Formula; Space group; System; Functional; Volume [Å³/atom]
BiGaO2S; P4mm; -; r²SCAN; 16.2
Cu2HgSiSTe3; Cm; -; PET-OMat-S (machine-learned potential); 26.3
Cs2KNaOI2; Immm; ε_biax = -1.2% in the (001) plane; GGA-PBEsol; 35.9
CsAuCdSe2; Cmme; ε_biax = +0.75% in the (001) plane; PET-OMAD-S (machine-learned potential); 30.0